formula, case, method, remark, result
bare Ru(0001), "reaction [C5H7O2]* + Ru(chd)(CO)3 → [C5H7O2]Ru(chd)(CO)2* + CO (Ru(chd)(CO)3 = tricarbonyl(1,3-cyclohexadiene)ruthenium) at a full inhibitor layer of acetylacetone (enol) (bound by Hacac → C5H7O2* + ½ H2; 2.5 per nm²), 1.57 nm² cell, gas at 10 Pa", transition-state theory on optB88-vdW//r2SCAN+rVV10, not checked against measurements; an unconfirmed saddle; with estimated vibrations, "log10 of the site-normalized net reaction rate in s⁻¹ at 150 °C, with competing channels neglected -14.4; log10 of the site-normalized net reaction rate in s⁻¹ at 250 °C, with competing channels neglected -12.4; log10 of the site-normalized net reaction rate in s⁻¹ at 350 °C, with competing channels neglected -11.0"
amorphous Si3N4 with 4.3 NH2 and 4.3 NH per 100 Å² of surface, "reaction N-H* + MoOF4 → N-MoF4(OH)*, 1.16 nm² cell, gas at 10 Pa", transition-state theory on rev-vdW-DF2//r2SCAN+rVV10, "this method missed its lab check on sticking probabilities; a higher saddle may lie on the way; an electron probably moves on adsorption; its edge-sharing tetrahedra may be unusually reactive; one patch of a glass that a learned potential made; the product can fall back, so it assumes a further step that takes 1 s; the saddle may be that of another motion; the slab has a lower form; with estimated vibrations", "log10 of the site-normalized net reaction rate in s⁻¹ at 150 °C, with competing channels neglected -13.1; log10 of the site-normalized net reaction rate in s⁻¹ at 250 °C, with competing channels neglected -11.7; log10 of the site-normalized net reaction rate in s⁻¹ at 350 °C, with competing channels neglected -11.9; log10 of the site-normalized net reaction rate in s⁻¹ at 450 °C, with competing channels neglected -12.0"
amorphous SiO2 with 4.1 OH/nm², "reaction O-H* + HfCp(NMe2)3 → O-Hf(C5H5)(NMe2)2* + HNMe2 (HfCp(NMe2)3 = (cyclopentadienyl)tris(dimethylamido)hafnium) at a full inhibitor layer of HCOOH (bound by HCOOH + OH* → CHO2* + H2O; 4.1 per nm²), less one molecule per cell,, 1.45 nm² cell, gas at 10 Pa", transition-state theory on optB88-vdW//r2SCAN+rVV10, "not checked against measurements; from a constrained structure, not a true saddle; one patch of a glass that a learned potential made; other bonds change too; the slab has a lower form; with estimated vibrations", "log10 of the site-normalized net reaction rate in s⁻¹ at 150 °C, with competing channels neglected 4.1; log10 of the site-normalized net reaction rate in s⁻¹ at 250 °C, with competing channels neglected 4.1; log10 of the site-normalized net reaction rate in s⁻¹ at 350 °C, with competing channels neglected 4.0"
clean (100)-oriented TiN surface, "reaction [C5H7O2]* + Ru(dmbd)(CO)3 → [C5H7O2]Ru(dmbd)(CO)2* + CO (Ru(dmbd)(CO)3 = tricarbonyl(2,3-dimethylbutadiene)ruthenium) at a full inhibitor layer of acetylacetone (enol) (bound by Hacac → C5H7O2* + ½ H2; 3.4 per nm²), 1.78 nm² cell, gas at 10 Pa", transition-state theory on r2SCAN+rVV10, "not checked against measurements; from a constrained structure, not a true saddle; its electronic state is in doubt; the final products' energy is unknown; with estimated vibrations", "log10 of the site-normalized net reaction rate in s⁻¹ at 150 °C, with competing channels neglected -61.3; log10 of the site-normalized net reaction rate in s⁻¹ at 250 °C, with competing channels neglected -50.2; log10 of the site-normalized net reaction rate in s⁻¹ at 350 °C, with competing channels neglected -42.7"
bare Mo(110) surface, "reaction Mo(C6H6)2 → C12H11Mo* + H* (by C-H scission) at a full inhibitor layer of aniline (bound by aniline → C6H6N* + ½ H2; 2.6 per nm²), less one molecule per cell,, 1.54 nm² cell, gas at 10 Pa", transition-state theory on optB88-vdW//r2SCAN+rVV10, not checked against measurements; a structure isn't fully relaxed; with estimated vibrations, "log10 of the site-normalized net reaction rate in s⁻¹ at 150 °C, with competing channels neglected 4.2; log10 of the site-normalized net reaction rate in s⁻¹ at 250 °C, with competing channels neglected 4.2; log10 of the site-normalized net reaction rate in s⁻¹ at 350 °C, with competing channels neglected 4.1"
bare W(110) surface, "reaction SiH3(NiPr2) → SiH2(NiPr2)* + H* (SiH3(NiPr2) = (diisopropylamino)silane), 1.13 nm² cell, gas at 10 Pa", transition-state theory on rev-vdW-DF2//r2SCAN+rVV10, this method missed its lab check on sticking probabilities; an upper limit; no saddle was found; other bonds change too, "log10 of the site-normalized net reaction rate in s⁻¹ at 150 °C, with competing channels neglected 4.3; log10 of the site-normalized net reaction rate in s⁻¹ at 250 °C, with competing channels neglected 4.3; log10 of the site-normalized net reaction rate in s⁻¹ at 350 °C, with competing channels neglected 4.3; log10 of the site-normalized net reaction rate in s⁻¹ at 450 °C, with competing channels neglected 4.2"
"amorphous WO3 with an OH density of 4.1 nm⁻², as a model of native W oxide", "reaction O-H* + HfCpCl3 → O-HfCl3* + CpH (HfCpCl3 = trichloro(cyclopentadienyl)hafnium), 1.46 nm² cell, gas at 10 Pa", transition-state theory on HSE06-D3(BJ)//r2SCAN+rVV10, r2SCAN+rVV10 missed its lab check on sticking probabilities; one patch of a glass that a learned potential made; with estimated vibrations, "log10 of the site-normalized net reaction rate in s⁻¹ at 150 °C, with competing channels neglected 1.3; log10 of the site-normalized net reaction rate in s⁻¹ at 250 °C, with competing channels neglected 1.2; log10 of the site-normalized net reaction rate in s⁻¹ at 350 °C, with competing channels neglected 0.6; log10 of the site-normalized net reaction rate in s⁻¹ at 450 °C, with competing channels neglected 0.2"
amorphous Al2O3 with 7.2 OH/nm², "reaction O-H* + MoCl5 → O-MoCl4* + HCl at a full inhibitor layer of ethanol (bound by EtOH + OH* → C2H5O* + H2O; 5.4 per nm²), 1.11 nm² cell, gas at 10 Pa", transition-state theory on rev-vdW-DF2//r2SCAN+rVV10, "not checked against measurements; from a constrained structure, not a true saddle; one patch of a glass that a learned potential made; the slab has a lower form; with estimated vibrations", "log10 of the site-normalized net reaction rate in s⁻¹ at 250 °C, with competing channels neglected -14.3; log10 of the site-normalized net reaction rate in s⁻¹ at 400 °C, with competing channels neglected -11.6; log10 of the site-normalized net reaction rate in s⁻¹ at 550 °C, with competing channels neglected -9.9"
amorphous HfO2 with 6.7 OH/nm², "reaction [C6H6N]* + Ru(EtCp)2 → EtCp* + [C6H6N]Ru(EtCp) (Ru(EtCp)2 = bis(ethylcyclopentadienyl)ruthenium) at a full inhibitor layer of aniline (bound by aniline + OH* → C6H6N* + H2O; 4.2 per nm²), 1.19 nm² cell, gas at 10 Pa", transition-state theory on HSE06-D3(BJ)//r2SCAN+rVV10, "not checked against measurements; from a constrained structure, not a true saddle; one patch of a glass that a learned potential made; the final products' energy is unknown; with estimated vibrations", "log10 of the site-normalized net reaction rate in s⁻¹ at 150 °C, with competing channels neglected -64.9; log10 of the site-normalized net reaction rate in s⁻¹ at 250 °C, with competing channels neglected -52.9; log10 of the site-normalized net reaction rate in s⁻¹ at 350 °C, with competing channels neglected -44.7"
bare Cu(111), "reaction RuO4 → RuO4* (between the inhibitors) at a full inhibitor layer of butanoic acid (bound by nPrCOOH → C4H7O2* + ½ H2; 6.1 per nm²), 1.48 nm² cell, gas at 10 Pa", transition-state theory on r2SCAN+rVV10, "not checked against measurements; from a constrained structure, not a true saddle; the adsorbed precursor is ionized, so this holds only at about one per cell; the inhibitors move aside, over an unknown barrier; the top may be a constrained point on the way into the layer; with estimated vibrations", "log10 of the site-normalized net reaction rate in s⁻¹ at 150 °C, with competing channels neglected -10.4; log10 of the site-normalized net reaction rate in s⁻¹ at 250 °C, with competing channels neglected -8.3; log10 of the site-normalized net reaction rate in s⁻¹ at 350 °C, with competing channels neglected -6.8"